tetragonal ZnNi<sub>12</sub>Cr<sub>3</sub> (P4/mmm) was studied in r2SCAN, where its bulk modulus B<sub>0</sub> equals 186 GPa.

monoclinic Ta<sub>3</sub>YO<sub>9</sub> (P2<sub>1</sub>/m) was studied in r2SCAN, where its bulk modulus B<sub>0</sub> equals 149 GPa.

tetragonal Ni<sub>8</sub>Co (I4/mmm) was studied in r2SCAN+rVV10, where its bulk modulus B<sub>0</sub> equals 231 GPa.

triclinic Mo<sub>8</sub>HgCa<sub>7</sub>Ba<sub>8</sub>F<sub>56</sub> (P1) was studied in r2SCAN+U, where its bulk modulus B<sub>0</sub> equals 51 GPa.

rhombohedral YCe<sub>6</sub>O<sub>12</sub> (R-3) was studied in r2SCAN, where its bulk modulus B<sub>0</sub> equals 151 GPa.

tetragonal Ti<sub>8</sub>GaN<sub>4</sub> (I4/m) was studied in LDA, where its bulk modulus B<sub>0</sub> equals 193 GPa.

Within r2SCAN, tetragonal Cd<sub>3</sub>Rh<sub>2</sub>Ti<sub>3</sub> (P4/mmm) is found to have a bulk modulus B<sub>0</sub> of 109 GPa.

hexagonal AlCo<sub>5</sub> (P-62m) was studied in r2SCAN, where its bulk modulus B<sub>0</sub> equals 202 GPa.